mTASK gives ScCsTe₂ in P6₃/mmc a CBM effective mass of 0.68 m0.
TASK predicts that ScBi₂SbTe₆ in Pm (remark: doubtful) has a CBM effective mass of 0.38 m0.
r²SCAN predicts that Sc₂GaN₃ in Imm2 has a CBM effective mass of 0.72 m0.
DFT-LDA gives B2S2O9 in C2 (+1.5% biaxial strain in the (001) plane) a CBM effective mass of 1.02 m0.